We ran r2SCAN-D4//PBE0-D3(BJ) on the gas-phase reaction Be(NEtMe)2 → Be(NHMe)(NEtMe) + C2H4 (remark: not checked against measurements) and found that its reaction enthalpy at 298 K is 88.3 kJ mol⁻¹. We ran PW6B95-D3(BJ)//ωB97X-D3(BJ) on the gas-phase protolysis AlH(CH3)2 + HCOOH → AlH(HCOO)(CH3) + CH4 and found that its enthalpy of reaction at 298 K is -214.8 kJ mol⁻¹.